Calculated properties

Ti4CN3 (C2/m), +2.4% biaxial strain in the (001) plane by PET-OMat-S (machine-learned potential) → energy relative to the unstrained cell 18.08 meV/atom, mean in-plane stress, positive in tension 11.90 GPa